Simulation summary

| crystal | space group | case | theory | volume [Å³ per atom] |
|---|---|---|---|---|
| tetragonal NiCoSi4 | P4/mmm | under uniaxial strain of -1.6% in the [100] direction | GGA-PBEsol | 12.6 |
| half-Heusler CoTiSb | - | - | GGA-PBEsol | 16.4 |